Simulation summary

HSE06 hybrid DFT run on GaAlSb2 (I-42d), Sn_Sb, 1 in 16 finished: calculated largest energy gap near the Fermi level = 1.141 eV, calculated E_LUMO − E_HOMO = 0.000 eV
r2SCAN+D4 run on MgCd5Te6 (P-4m2), Cl_Te (site 1 of 3), 1 in 12 (remark: doubtful) finished: total magnetic moment per cell = 0.239 Bohr magnetons, highest spin magnetic moment among all atomic sites = 0.016 Bohr magnetons
r2SCAN-L run on VNi6In (P4/mmm) (remark: doubtful: the average over energy may be far from the value at the Fermi level itself, and can even change the other way) finished: N(E) within ~0.4 eV of E_F = 0.685 states/eV per atom
r2SCAN meta-GGA run on Co2PtNi2, slab model of the (001) surface, about 8 Å thick ({110} on the underlying tetragonal axes) finished: magnetic moment = 1.16 μB per atom
GGA-PBEsol run on Hf2NbGa (P4/mmm), (1 1 0) surface, 12.1 Å film finished: work function φ = 4.41 eV
r2SCAN+rVV10 run on Mg2TeCl2 (R-3m) finished: formation energy per atom = -1.64 eV/atom
PET-OMAD-S (machine-learned potential) run on LaIrZn (Pnma), (0 1 0) surface, 8.3 Å film finished: surface formation energy = 1.20 J/m^2
r2SCAN meta-GGA run on MnIr2Co (P4/mmm), vanadium-for-Mn substitution, 1 in 8 (remark: doubtful: the cells may be in different spin or electronic states, so their differences needn't come from the stated change) finished: lattice constant a = 3.848 angstrom, unit-cell parameter c = 3.561 angstrom, average nearest-neighbor distance at the 12-coordinate dopant site = 2.630 angstrom, atomic volume change ΔΩ/Ω_0 = -0.872 %
PBEsol+DMFT run on LuCoH3 (Cmcm), (100) surface, 5.3 Å film finished: largest screened d-shell local moment in the paramagnetic phase = 0.983 Bohr magnetons, maximum instantaneous local moment of a d shell = 1.563 Bohr magnetons
PBEsol+DMFT run on BaCrS3 (P63/mmc) finished: largest screened d-shell local moment in the paramagnetic phase = 1.995 Bohr magnetons, maximum instantaneous local moment of a d shell = 2.561 Bohr magnetons, quasiparticle mass renormalisation = 2.595
r2SCAN-L run on Y3IrNi2Al3 (P-62m) (remark: doubtful: it includes the strain energy of another functional's geometry) finished: formation energy per atom = -0.71 eV/atom
r2SCAN meta-GGA run on VPO4F (C2/c), neutral P vacancy, 28-atom cell finished: total magnetic moment per cell = 1 Bohr magnetons, highest spin magnetic moment among all atomic sites = 0.164 Bohr magnetons
HSE06 hybrid DFT run on Gd2Te3 (Pnma), (0 0 1) surface, 11.6 Å film finished: electron affinity (EA) = 4.13 eV
r2SCAN meta-GGA run on CsAgTeS3 (P2_1/c), Se_S (site 3 of 3), 1 in 12 finished: lattice constant a = 7.991 angstrom, lattice parameter b = 10.96 angstrom, unit-cell parameter c = 8.764 angstrom, average nearest-neighbor distance at the 3-coordinate dopant site = 2.671 angstrom, atomic volume change ΔΩ/Ω_0 = 1.187 %
GGA-PBEsol run on VCo3, (0001) film, about 14 Å thick, with Ru for the outermost Co finished: average distance from each atom to its closest neighbor = 2.412 angstrom, vertical distance between the top and bottom atoms = 12.25 angstrom, substituent–host NN distance in the slab = 2.471 angstrom
GGA-PBEsol run on Hf3Zr2CN4 (C2/m) finished: lattice constant a = 5.575 angstrom, lattice parameter b = 3.219 angstrom, unit-cell parameter c = 13.24 angstrom
r2SCAN meta-GGA run on Nb2WSe2Te4 (P3m1), neutral W_Te (site 3 of 4), 36-atom cell, from the pure elements (remark: doubtful: it includes the strain energy of another functional's geometry) finished: E_f = 3.37 eV
HSE06 hybrid DFT run on CsTaCl6 (C2/m) finished: calculated band gap E_g = 4.10 eV
optB88-vdW run on Hf4Se (I-42d), (1 0 0) surface, 8.2 Å film finished: N(E) within ~0.2 eV of E_F = 1.178 states/eV per atom
GGA-PBEsol run on Ti3Zr2C2N3 (C2/m), Hf_Zr, 25% Hf finished: N(E) within ~0.4 eV of E_F = 0.314 states/eV per atom
WC run on MgBe2S3 (Cc), (0 1 0) surface, 5.5 Å film finished: electron affinity (EA) = 2.76 eV
r2SCAN meta-GGA run on Ba2CaReO6 (I4/m), (100) surface, 8.8 Å film finished: average distance from each atom to its closest neighbor = 2.116 angstrom, distance between the top and bottom atomic planes of the slab = 8.298 angstrom, shortest interatomic distance d_min = 1.786 angstrom
GGA-PBEsol run on In2Te (Cmcm) finished: N(E) within ~0.2 eV of E_F = 0.412 states/eV per atom
MS-B86bl run on V-phase Sc2AlSi2, Tl_Al, 1 in 6 (remark: doubtful: it includes the strain energy of another functional's geometry) finished: substitutional energy = 1.27 eV